Calculated properties

a Si dangling bond (backed by two O and one Si) with added O near the interface of SiO2 on Si(110), 1.4 Å into the amorphous SiO2 from interface 1 | HSE (remark: one site in one model; the site was built around H, so may be tight; a lower structure may be missing; the passivant also bonds to other atoms; not checked against measurements) | defect passivation energy with chemical potentials set by O2 molecules (Fermi energy at Si midgap, negative if exothermic) -4.66 eV | passivation reaction energy (negative if exothermic) from H2O, releasing H2 (Fermi level at mid-gap of Si) -2.05 eV